At the r2SCAN level, an In atom (bonded to 6 O; 3.87 Å from the defect) at an O vacancy holding one H (charge +1; as H on metal; the missing O was bonded to 1 Ga and 3 Zn; nearest metals Zn at 1.8 Å, Zn at 1.9 Å, Zn at 2.6 Å, Ga at 3.0 Å and In at 3.4 Å) in glassy InGaZnO4 (remark: not checked against measurements; a learned potential made the glass; without the cell's charged background, about 0.2 eV higher per unit of positive charge; with the core hole its sign may differ) shows an initial-state In 1s binding-energy shift (relative to its element's mean in the defect-free film) of -0.08 eV and an initial-state In 1s binding-energy shift (relative to the same atom without the defect) of -0.03 eV.
At the r2SCAN level, an In atom (bonded to 5 O; 2.46 Å from the defect) at an O vacancy holding one H (charge -1; as H on metal; the missing O was bonded to 3 In and 1 Zn; nearest metals In at 1.7 Å, In at 2.3 Å, In at 2.5 Å, In at 2.5 Å and Zn at 3.5 Å) in amorphous indium zinc oxide with an atomic In:Zn ratio of 1:1 (remark: not checked against measurements; a learned potential made the glass; it may ionize in a larger cell; metals trap two of the electrons, and in HSE06 such forms are almost never as stable as charge +1; without the cell's charged background, about 0.2 eV higher per unit of positive charge; with the core hole its sign may differ) shows an initial-state In 1s binding-energy shift (relative to its element's mean in the defect-free film) of 0.13 eV and an initial-state In 1s binding-energy shift (relative to the same atom without the defect) of -0.23 eV.
At the r2SCAN level, an In atom (bonded to 6 O; 3.47 Å from the defect) at an O vacancy (charge +2; the missing O was bonded to 1 In and 2 Ga; nearest metals Ga at 2.6 Å, In at 2.7 Å, Ga at 2.8 Å, Zn at 3.3 Å and Ga at 3.3 Å) in amorphous In-Ga-Zn-O (In:Ga:Zn = 2:1:2) (remark: not checked against measurements; a learned potential made the glass; without the cell's charged background, about 0.2 eV higher per unit of positive charge; with the core hole its sign may differ) shows an initial-state In 1s binding-energy shift (relative to its element's mean in the defect-free film) of -0.02 eV and an initial-state In 1s binding-energy shift (relative to the same atom without the defect) of -0.03 eV.
According to r2SCAN, an In atom (bonded to 6 O; 3.44 Å from the defect) at an O vacancy holding one H (charge +1; as H on metal; the missing O was bonded to 3 In; nearest metals In at 2.1 Å, In at 2.2 Å, In at 2.3 Å, In at 3.5 Å and In at 3.8 Å) in amorphous In-Ga-Zn-O (In:Ga:Zn = 10:1:1) (remark: not checked against measurements; a learned potential made the glass; without the cell's charged background, about 0.2 eV higher per unit of positive charge; with the core hole its sign may differ) has an initial-state In 1s binding-energy shift (relative to its element's mean in the defect-free film) of -0.49 eV and an initial-state In 1s binding-energy shift (relative to the same atom without the defect) of 0.07 eV.